{"formula": "ScNbS4", "sg": "C2/m", "xc": "r²SCAN+rVV10", "modulus of elasticity in shear [GPa]": 26.9, "Young's modulus (Y) [GPa]": 65.5, "ν": 0.22, "volumetric mass density [g/cc]": 3.49, "hydrostatic bulk modulus [GPa]": 31.3, "universal elastic anisotropy (A_U)": 4.0}
{"formula": "HfMnAu4", "sg": "C2/m", "xc": "r2SCAN", "modulus of elasticity in shear [GPa]": 45.9, "Young's modulus (Y) [GPa]": 125, "ν": 0.36, "volumetric mass density [g/cc]": 16, "hydrostatic bulk modulus [GPa]": 144, "universal elastic anisotropy (A_U)": 2.7}
{"formula": "Sr2PdGa7", "sg": "P-4m2", "xc": "r2SCAN", "modulus of elasticity in shear [GPa]": 22.8, "Young's modulus (Y) [GPa]": 61.1, "ν": 0.34, "volumetric mass density [g/cc]": 6.23, "hydrostatic bulk modulus [GPa]": 62.8, "universal elastic anisotropy (A_U)": 0.54}
{"formula": "AgGe2SiAs4", "sg": "Fmm2", "xc": "r2SCAN", "modulus of elasticity in shear [GPa]": 25.6, "Young's modulus (Y) [GPa]": 67.1, "ν": 0.31, "volumetric mass density [g/cc]": 5.17, "hydrostatic bulk modulus [GPa]": 54.3, "universal elastic anisotropy (A_U)": 1.1}
{"formula": "Hf3TiN", "sg": "Pm-3m", "xc": "r2SCAN", "modulus of elasticity in shear [GPa]": 91.9, "Young's modulus (Y) [GPa]": 230, "ν": 0.25, "volumetric mass density [g/cc]": 11.3, "hydrostatic bulk modulus [GPa]": 155, "universal elastic anisotropy (A_U)": 0.08}
{"formula": "Cs2ScInBr6", "sg": "R-3", "xc": "r²SCAN+rVV10", "modulus of elasticity in shear [GPa]": 3.5, "Young's modulus (Y) [GPa]": 10.0, "ν": 0.41, "volumetric mass density [g/cc]": 4.09, "hydrostatic bulk modulus [GPa]": 17.7, "universal elastic anisotropy (A_U)": 3.5}
{"formula": "Mn15O20Br6", "sg": "Fm-3m", "xc": "r²SCAN+U", "modulus of elasticity in shear [GPa]": 60.4, "Young's modulus (Y) [GPa]": 157, "ν": 0.30, "volumetric mass density [g/cc]": 4.83, "hydrostatic bulk modulus [GPa]": 129, "universal elastic anisotropy (A_U)": 0.01}
{"formula": "CaGe(SO4)3", "sg": "R3c", "xc": "r2SCAN", "modulus of elasticity in shear [GPa]": 32.5, "Young's modulus (Y) [GPa]": 84.6, "ν": 0.30, "volumetric mass density [g/cc]": 2.92, "hydrostatic bulk modulus [GPa]": 71.4, "universal elastic anisotropy (A_U)": 2.1}
{"formula": "Y3NbO7", "sg": "C222_1", "xc": "r2SCAN", "modulus of elasticity in shear [GPa]": 83.0, "Young's modulus (Y) [GPa]": 209, "ν": 0.26, "volumetric mass density [g/cc]": 5.35, "hydrostatic bulk modulus [GPa]": 141, "universal elastic anisotropy (A_U)": 0.35, "expt.": "Y3NbO7 (Fm-3m): Young's modulus 236 GPa"}
{"formula": "Ba2YWO6", "sg": "P4_2/m", "xc": "r²SCAN+U", "modulus of elasticity in shear [GPa]": 67.9, "Young's modulus (Y) [GPa]": 176, "ν": 0.30, "volumetric mass density [g/cc]": 7.15, "hydrostatic bulk modulus [GPa]": 144, "universal elastic anisotropy (A_U)": 0.55}
{"formula": "SrLaB12", "sg": "Fm-3m", "xc": "r2SCAN", "modulus of elasticity in shear [GPa]": 131, "Young's modulus (Y) [GPa]": 313, "ν": 0.19, "volumetric mass density [g/cc]": 4.09, "hydrostatic bulk modulus [GPa]": 168, "universal elastic anisotropy (A_U)": 1.1}
{"formula": "YSc6S8", "sg": "Fm-3m", "xc": "r2SCAN", "modulus of elasticity in shear [GPa]": 62.1, "Young's modulus (Y) [GPa]": 152, "ν": 0.22, "volumetric mass density [g/cc]": 3.57, "hydrostatic bulk modulus [GPa]": 90.0, "universal elastic anisotropy (A_U)": 0.41}
{"formula": "Ba3Ag2Au", "sg": "Cmmm", "xc": "r2SCAN", "modulus of elasticity in shear [GPa]": 12.4, "Young's modulus (Y) [GPa]": 32.6, "ν": 0.31, "volumetric mass density [g/cc]": 6.88, "hydrostatic bulk modulus [GPa]": 28.6, "universal elastic anisotropy (A_U)": 0.00}
{"formula": "TbAuSn", "sg": "P6_3mc", "xc": "r2SCAN", "modulus of elasticity in shear [GPa]": 47.5, "Young's modulus (Y) [GPa]": 121, "ν": 0.27, "volumetric mass density [g/cc]": 11.1, "hydrostatic bulk modulus [GPa]": 84.7, "universal elastic anisotropy (A_U)": 0.24}
{"formula": "Zr9Al4O3", "sg": "P6_3/mmc", "xc": "r2SCAN", "modulus of elasticity in shear [GPa]": 78.6, "Young's modulus (Y) [GPa]": 198, "ν": 0.26, "volumetric mass density [g/cc]": 5.99, "hydrostatic bulk modulus [GPa]": 139, "universal elastic anisotropy (A_U)": 0.12}
{"formula": "BaAs2Te2Se6", "sg": "P-1", "xc": "r²SCAN+rVV10", "modulus of elasticity in shear [GPa]": 9.4, "Young's modulus (Y) [GPa]": 24.8, "ν": 0.32, "volumetric mass density [g/cc]": 5.06, "hydrostatic bulk modulus [GPa]": 21.3, "universal elastic anisotropy (A_U)": 2.4}
{"formula": "Mn(BH4)2", "sg": "I4_1/acd", "xc": "r2SCAN", "modulus of elasticity in shear [GPa]": 12.8, "Young's modulus (Y) [GPa]": 33.6, "ν": 0.31, "volumetric mass density [g/cc]": 1.57, "hydrostatic bulk modulus [GPa]": 28.7, "universal elastic anisotropy (A_U)": 0.82}
{"formula": "YZrNi2P2", "sg": "P6_3/mmc", "xc": "r2SCAN", "modulus of elasticity in shear [GPa]": 87.0, "Young's modulus (Y) [GPa]": 220, "ν": 0.26, "volumetric mass density [g/cc]": 6.32, "hydrostatic bulk modulus [GPa]": 153, "universal elastic anisotropy (A_U)": 0.08}
{"formula": "ErCoGe", "sg": "Pnma", "xc": "r2SCAN", "modulus of elasticity in shear [GPa]": 69.9, "Young's modulus (Y) [GPa]": 170, "ν": 0.22, "volumetric mass density [g/cc]": 9.62, "hydrostatic bulk modulus [GPa]": 100, "universal elastic anisotropy (A_U)": 0.35}
{"formula": "VMoRh6", "sg": "P-6m2", "xc": "r2SCAN", "modulus of elasticity in shear [GPa]": 144, "Young's modulus (Y) [GPa]": 371, "ν": 0.29, "volumetric mass density [g/cc]": 11.6, "hydrostatic bulk modulus [GPa]": 288, "universal elastic anisotropy (A_U)": 0.13}
{"formula": "Ca2CoAlO5", "sg": "P1", "xc": "r²SCAN+U", "modulus of elasticity in shear [GPa]": 68.8, "Young's modulus (Y) [GPa]": 177, "ν": 0.29, "volumetric mass density [g/cc]": 3.86, "hydrostatic bulk modulus [GPa]": 138, "universal elastic anisotropy (A_U)": 0.12}
{"formula": "La8GaSb5", "sg": "I-4", "xc": "r²SCAN+rVV10", "modulus of elasticity in shear [GPa]": 27.6, "Young's modulus (Y) [GPa]": 71.0, "ν": 0.29, "volumetric mass density [g/cc]": 6.62, "hydrostatic bulk modulus [GPa]": 56.1, "universal elastic anisotropy (A_U)": 0.25}
{"formula": "BaCu(CO3)2", "sg": "P-1", "xc": "r2SCAN", "modulus of elasticity in shear [GPa]": 17.8, "Young's modulus (Y) [GPa]": 46.6, "ν": 0.31, "volumetric mass density [g/cc]": 4.04, "hydrostatic bulk modulus [GPa]": 17.0, "universal elastic anisotropy (A_U)": 9.9}
{"formula": "YAu2Ga2", "sg": "I4/mmm", "xc": "r2SCAN", "modulus of elasticity in shear [GPa]": 21.5, "Young's modulus (Y) [GPa]": 60.6, "ν": 0.41, "volumetric mass density [g/cc]": 10.5, "hydrostatic bulk modulus [GPa]": 106, "universal elastic anisotropy (A_U)": 4.2}
{"formula": "MgScGaS4", "sg": "Imma", "xc": "r2SCAN", "modulus of elasticity in shear [GPa]": 40.6, "Young's modulus (Y) [GPa]": 105, "ν": 0.29, "volumetric mass density [g/cc]": 3.15, "hydrostatic bulk modulus [GPa]": 82.7, "universal elastic anisotropy (A_U)": 0.28}
{"formula": "CaBiGa2O6", "sg": "R3", "xc": "r2SCAN", "modulus of elasticity in shear [GPa]": 68.6, "Young's modulus (Y) [GPa]": 178, "ν": 0.30, "volumetric mass density [g/cc]": 6.96, "hydrostatic bulk modulus [GPa]": 142, "universal elastic anisotropy (A_U)": 0.46}
{"formula": "MgPd5Au2", "sg": "I4/mmm", "xc": "r2SCAN", "modulus of elasticity in shear [GPa]": 52.0, "Young's modulus (Y) [GPa]": 141, "ν": 0.35, "volumetric mass density [g/cc]": 12.6, "hydrostatic bulk modulus [GPa]": 160, "universal elastic anisotropy (A_U)": 0.98}
{"formula": "Y3Co2Si4", "sg": "C2/m", "xc": "r2SCAN", "modulus of elasticity in shear [GPa]": 70.6, "Young's modulus (Y) [GPa]": 173, "ν": 0.23, "volumetric mass density [g/cc]": 5.18, "hydrostatic bulk modulus [GPa]": 106, "universal elastic anisotropy (A_U)": 0.52}
{"formula": "Ta2Ni3S8", "sg": "Pbam", "xc": "r2SCAN", "modulus of elasticity in shear [GPa]": 31.1, "Young's modulus (Y) [GPa]": 73.0, "ν": 0.17, "volumetric mass density [g/cc]": 5.37, "hydrostatic bulk modulus [GPa]": 31.7, "universal elastic anisotropy (A_U)": 1.6}
{"formula": "SrRhPdGa2", "sg": "I-4m2", "xc": "r2SCAN", "modulus of elasticity in shear [GPa]": 41.1, "Young's modulus (Y) [GPa]": 105, "ν": 0.28, "volumetric mass density [g/cc]": 7.42, "hydrostatic bulk modulus [GPa]": 76.5, "universal elastic anisotropy (A_U)": 0.43}
{"formula": "ZnInGeAs3", "sg": "Cm", "xc": "r²SCAN+rVV10", "modulus of elasticity in shear [GPa]": 36.4, "Young's modulus (Y) [GPa]": 92.3, "ν": 0.27, "volumetric mass density [g/cc]": 5.47, "hydrostatic bulk modulus [GPa]": 66.7, "universal elastic anisotropy (A_U)": 0.59}
{"formula": "NbW5", "sg": "Cmmm", "xc": "r2SCAN", "modulus of elasticity in shear [GPa]": 138, "Young's modulus (Y) [GPa]": 359, "ν": 0.30, "volumetric mass density [g/cc]": 17.3, "hydrostatic bulk modulus [GPa]": 294, "universal elastic anisotropy (A_U)": 0.08}